Calculated properties

Crystal, Space group, System, Theory, Remark, Result
Ni(iPr-dad)2 adsorbed on Ni(111), -, "iPr-dad: 1,4-diisopropyl-1,4-diazabutadiene", detailed balance with unit sticking on optB88-vdW//rev-vdW-DF2, the same calculation in rev-vdW-DF2 missed its lab check on binding energies, log10 of the desorption rate constant in s⁻¹ (200 °C) -3.9; log10 of the desorption rate constant in s⁻¹ (300 °C) 0.3; log10 of the desorption rate constant in s⁻¹ (400 °C) 3.3
rhombohedral ZnInGaO4 (indium gallium zinc oxide), R3m, "point defect As_{Zn}, ordered structure, charge state +1, phonon-carrier scattering neglected, defect concentration 1×10²⁰ cm⁻³, directionally averaged", HSE06 (partly with r²SCAN force constants) + T-matrix and Boltzmann transport, "the same calculation in r2SCAN missed its lab check on dopants that give free carriers; the defect's scattering is probably a little low; the real, disordered material conducts heat much less well", lattice thermal conductivity at 200 K 25.1 W/(m K); lattice thermal conductivity at 400 K 12.7 W/(m K); lattice thermal conductivity at 600 K 8.69 W/(m K)
gaseous TeH(OEt), -, name: ethoxohydridotellurium, binary-encounter-Bethe (BEB) theory on Hartree-Fock orbitals with an ωB97M-V threshold, not checked against measurements, total electron-impact ionization cross section at 10 eV 0.432 Å²; total electron-impact ionization cross section at 12 eV 1.04 Å²; total electron-impact ionization cross section at 15 eV 2.35 Å²; total electron-impact ionization cross section at 20 eV 4.92 Å²; total electron-impact ionization cross section at 30 eV 8.58 Å²; total electron-impact ionization cross section at 50 eV 11.4 Å²
stack of two oppositely oriented PtS2 monolayers in the AbC CbA arrangement, -, "-4% in-plane biaxial strain, sites labeled bottom to top, uppercase for anions and lowercase for cations", optB86b-vdW, not checked against measurements; sensitive to the choice of valence shells, energy relative to AbC AcB stacking 80.31 meV per unit cell; interlayer spacing between the facing atomic planes 3.664 Å
H at the asymmetric 104° grain boundary (2 -3 5)/(-1 0 -1) in MnP-type NiSi, -, "lowest-energy configuration from the search, coverage 3.16 nm⁻²", PBEsol + Landauer transport, the same calculation in r2SCAN missed its lab check on pure metals' clean boundaries; the solute changed the boundary's structure; may depend on the cell's size; may not be converged, specific resistance added to the clean boundary's -0.178 fΩ m²; specific resistance 1.67 fΩ m²; mean electron reflection probability (incident from the (2 -3 5) grain) 48.4 %; mean electron reflection probability (incident from the (-1 0 -1) grain) 52.3 %; Landauer conductance per area 0.3013 ×10¹⁵ S/m²
hexagonal Al3Pd2La, P6/mmm, relaxed using the r2SCAN functional, r²SCAN+SOC + Boltzmann transport with a constant mean free path, the same calculation in r2SCAN missed its lab check, ordinary weak-field Hall coefficient at 295 K (negative if electron-like) (field along a) 0.254 ×10⁻¹⁰ m³/C; ordinary weak-field Hall coefficient at 295 K (negative if electron-like) (field along c) 1.44 ×10⁻¹⁰ m³/C; ordinary weak-field Hall coefficient at 295 K (negative if electron-like) (averaged over directions) 0.648 ×10⁻¹⁰ m³/C
amorphous InGaZnO_x (In/Ga/Zn molar ratio 4/1/1), -, "O atom (bonded to 2 In, 1 Ga and 1 Zn at 2.04 to 2.22 Å), melt-quench model no. 4, without defects", r²SCAN with semicore states, such values missed their lab check; a learned potential made the glass, quadrupole coupling C_Q of ¹⁷O 3.12 MHz
fluorosilicate glass (SiOF) with 7 atomic percent fluorine (model composition Si36F8O68), -, "reaction Si-O + HF → Si-F + H-O of one molecule with one Si-O bond, single typical site: bond length 1.62 Å, Si under attack with 4 O neighbors, departing O with 2 Si neighbors and a bond angle of 142°", PBE0-D3(BJ) on r²SCAN+rVV10 geometries, not checked against measurements; the glass is a bond-switching model, energy of the molecule beside the bond before it reacts (relative to the free gas and the empty glass) -0.41 eV